Simulation summary

When the first transition state in the aqueous oxidation of the Si-H bond of SiH3-H by H2O2 with F⁻ (3 further explicit waters, etchant at 1 mol/L, its parts already together, multistep oxidation; at this point: Si-O forms and 2 H transfers) is calculated with ωB97M-V/SMD//B3LYP-D4, the Wiberg bond index (WBI) for the Si-H bond to the departing group is 0.93, the IAO charge on the central Si atom is 0.62 e, the q_IAO(leaving H) is -0.18 e and the bond order (Wiberg) of the nascent Si–O bond is 0.19. When the second transition state in the aqueous oxidation of the Si-H bond of SiH(GeH3)2-H (a cluster model of SiGe) by H2O2 with NH3 (3 further explicit waters, etchant at 1 mol/L, its parts already together, multistep oxidation; at this point: H-O forms, Si-H breaks and O-O breaks) is calculated with ωB97M-V/SMD//B3LYP-D4, the Wiberg bond index (WBI) for the Si-H bond to the departing group is 0.53, the IAO charge on the central Si atom is 0.59 e and the q_IAO(leaving H) is -0.17 e. We ran ωB97M-V/SMD//B3LYP-D4 on the second transition state in the aqueous cleavage of the Si-H bond of SiH(SiH3)2-H (a cluster model of silicon) by water (6 further explicit waters, in pure water, associative path; at this point: Si-H breaks and 2 H transfers) and found that its Wiberg bond index (WBI) for the Si-H bond to the departing group is 0.40, its IAO charge on the central Si atom is 0.53 e and its q_IAO(leaving H) is -0.33 e. We ran ωB97M-V/SMD//B3LYP-D4 on the first transition state in the aqueous oxidation of the Si-H bond of SiH(GeH3)2-H (a cluster model of SiGe) by H2O2 with F⁻ (3 further explicit waters, etchant at 1 mol/L, its parts already together, multistep oxidation; at this point: Si-O forms and 2 H transfers) and found that its Wiberg bond index (WBI) for the Si-H bond to the departing group is 0.94, its IAO charge on the central Si atom is 0.38 e, its q_IAO(leaving H) is -0.14 e and its bond order (Wiberg) of the nascent Si–O bond is 0.18. We ran ωB97M-V/SMD//B3LYP-D4 on the fourth transition state in the aqueous cleavage of the Si-H bond of SiH(NH2)2-H (a cluster model of hydrogen-rich nitride or polysilazane) by water (3 further explicit waters, in pure water, associative path; at this point: Si-O forms and 2 H transfers) and found that its Wiberg bond index (WBI) for the Si-H bond to the departing group is 0.85, its IAO charge on the central Si atom is 1.25 e, its q_IAO(leaving H) is -0.23 e and its bond order (Wiberg) of the nascent Si–O bond is 0.18. We ran ωB97M-V/SMD//B3LYP-D4 on the second transition state in the aqueous oxidation of the Si-H bond of Si(OH)-H on an edge of a ten-atom cage cut from silicon and capped with H, as on a (100) face (a cluster model of silicon) by H2O2 with F⁻ (3 further explicit waters, etchant at 1 mol/L, its parts already together, multistep oxidation; at this point: H-O forms, Si-H breaks, O-O breaks and H transfer) and found that its Wiberg bond index (WBI) for the Si-H bond to the departing group is 0.55, its IAO charge on the central Si atom is 0.91 e and its q_IAO(leaving H) is -0.17 e. When the intermediate in the aqueous cleavage of the Si-H bond of SiH(SiH3)(OH)-H (a cluster model of silicon) by water (3 further explicit waters, in pure water, associative path; at this point: adduct) is calculated with ωB97M-V/SMD//B3LYP-D4, the Wiberg bond index (WBI) for the Si-H bond to the departing group is 0.77, the IAO charge on the central Si atom is 0.94 e and the q_IAO(leaving H) is -0.30 e. When the first transition state in the aqueous cleavage of the Si-H bond of Si(SiH3)(OH)2-H (a cluster model of silicon) by NH2O⁻ (3 further explicit waters, etchant at 1 mol/L, associative path; at this point: Si-O forms and H transfer) is calculated with ωB97M-V/SMD//B3LYP-D4, the Wiberg bond index (WBI) for the Si-H bond to the departing group is 0.86, the IAO charge on the central Si atom is 1.22 e, the q_IAO(leaving H) is -0.21 e and the bond order (Wiberg) of the nascent Si–O bond is 0.06.